DFT results

Task: estimate the BLYP result for a slab cut parallel to the (0001) plane of Cr₃N₂ (roughly 7 Å in thickness, outermost N sites occupied by P).
Answer: density of states within about 0.2 eV of the Fermi level 1.087 states/eV per atom

Q: What does rVV10 give for a nanosheet of OsO₂Cl₂ (I4/mmm) (2 layers thick) (remark: doubtful)?
A: The density of states within about 0.2 eV of the Fermi level is 0.960 states/eV per atom.